α-cristobalite SiO2(101) surface with 4.9 single silanol groups per nm², C atom (in CHCoO2; bonded to H, 2 O and Co) of the adsorbed product of the step O-Co(C5H5)* + HCOOH → O-Co(O2CH)* + CpH (earlier: CoCp2 binds at O-H and loses Cp as CpH), adsorbed at an areal density of 0.61/nm² by HSE06 ΔSCF on r2SCAN+rVV10 geometries (remark: not checked against measurements; the product may have lower forms; less sure, as electrons probably drifted into a level that the hole pulls down) -> shift in carbon 1s binding energy from that of carbon bonded to H and 2 O in HCOOH vapour -1.02 eV
amorphous HfO2 with 6.7 OH groups/nm², C atom (bonded to 3 H and Si; one of 3 alike) of intact adsorbed SiMe3(OH), adsorbed at an areal density of 0.84/nm² by HSE06 ΔSCF on r2SCAN+rVV10 geometries (remark: not checked against measurements; one small patch, and a learned potential made the glass) -> core-level C 1s binding-energy shift (relative to C bonded to 3 H and Si in gaseous SiMe3(OH)) -1.00 eV